DFT results

Sn substituting for Sc (site 3 of 3) in scandium(III) selenide (Sc2Se3) (space group R-3, #148) (1 in 16) was studied in r²SCAN+D3(BJ)-ATM, where its theoretical widest gap near the Fermi level equals 0.594 eV and its theoretical gap between filled and empty levels equals 0.065 eV. As measured, undoped Sc2Se3 (Fddd) has a band gap of 2.13 eV.
Within hybrid DFT (HSE06), double perovskite K2LiAlH6 is found to have a theoretical widest gap near the Fermi level of 3.527 eV and a theoretical gap between filled and empty levels of 3.527 eV.
Within DFT (r2SCAN), Na substituting for Cd in CdAl2SnO6 (space group R3, #146) (1 in 7) (remark: doubtful: the moment doesn't fit the electron count, so bands are partly filled on this k-mesh) is found to have a theoretical widest gap near the Fermi level of 2.991 eV and a theoretical gap between filled and empty levels of 0.000 eV.
A neutral Al monovacancy (site 1 of 2) in In3GaAl2As6 (space group Cm, #8) (36-atom cell) was studied in hybrid DFT (HSE06) (remark: doubtful: the moment doesn't fit the electron count, so bands are partly filled on this k-mesh), where its theoretical widest gap near the Fermi level equals 0.651 eV, its theoretical gap between filled and empty levels equals 0.000 eV, its net spin moment of the cell equals 1.5 μB and its largest spin moment on one atom equals 0.321 μB.
Within CAM-B3LYP, As substituting for N (site 4 of 8) in Y3Sc5N8 (space group Cm, #8) (1 in 16) is found to have a theoretical widest gap near the Fermi level of 3.371 eV and a theoretical gap between filled and empty levels of 3.371 eV.
Within PBE0, AlPS3Se (space group P1, #1) is found to have a theoretical widest gap near the Fermi level of 3.844 eV and a theoretical gap between filled and empty levels of 3.844 eV.
Within DFT (PBEsol), a neutral S interstitial in NbS2F2 (space group P-1, #2) (30-atom cell) is found to have a theoretical widest gap near the Fermi level of 1.266 eV and a theoretical gap between filled and empty levels of 1.266 eV.
Within hybrid DFT (HSE06), W substituting for Zn in wurtzite-stannite copper zinc germanium sulfide (space group Pmn2_1, #31) (1 in 4) is found to have a theoretical widest gap near the Fermi level of 0.888 eV and a theoretical gap between filled and empty levels of 0.888 eV. In experiments on undoped Cu2ZnGeS4 (wurtz-stannite, Pmn21), the band gap is 2.25 eV (direct).
strontium dialuminate (SrAl4O7) (space group C2/c, #15) was studied in DD-r²SCANH, where its theoretical widest gap near the Fermi level equals 7.738 eV and its theoretical gap between filled and empty levels equals 7.738 eV. Experimentally, SrAl4O7 (C2/c) has an optical gap of 5.11 eV (powder, doped with 15% Dy3+, combustion synthesis, UV absorption).
A neutral S monovacancy (site 2 of 2) in La5AgS8 (space group I-4, #82) (28-atom cell) was studied in r²SCAN+SOC, where its theoretical widest gap near the Fermi level equals 1.288 eV and its theoretical gap between filled and empty levels equals 1.288 eV.
Within hybrid DFT (HSE06), a neutral Al monovacancy (next to 3 As and 1 Sb) in Al6As5Sb (space group C222, #21) (24-atom cell) is found to have a theoretical widest gap near the Fermi level of 1.050 eV and a theoretical gap between filled and empty levels of 0.000 eV.
Zn8CdSe9 (space group P1, #1) (far pair) was studied in hybrid DFT (HSE06), where its theoretical widest gap near the Fermi level equals 2.192 eV, its theoretical gap between filled and empty levels equals 2.192 eV and its interaction energy of the pair (negative for attraction) equals -0.013 eV.
Within DFT-LDA, In2Te5 (space group C2/m) is found to have a theoretical widest gap near the Fermi level of 0.516 eV and a theoretical gap between filled and empty levels of 0.516 eV.
S substituting for Cl (site 1 of 3) in cesium tetrachloroaluminate (CsAlCl4) (space group Pnma, #62) (1 in 32) was studied in DFT (r2SCAN), where its theoretical widest gap near the Fermi level equals 3.679 eV and its theoretical gap between filled and empty levels equals 1.276 eV.
Within hybrid DFT (HSE06), InGaAl6N8 (space group P3m1, #156) is found to have a theoretical widest gap near the Fermi level of 2.315 eV and a theoretical gap between filled and empty levels of 2.315 eV.
Within PBEsol+D3(BJ), a neutral Zn vacancy (site 2 of 2) in MgZn2S3 (space group P63mc) (36-atom cell) (remark: doubtful: the moment doesn't fit the electron count, so bands are partly filled on this k-mesh) is found to have a theoretical widest gap near the Fermi level of 2.158 eV and a theoretical gap between filled and empty levels of 0.000 eV.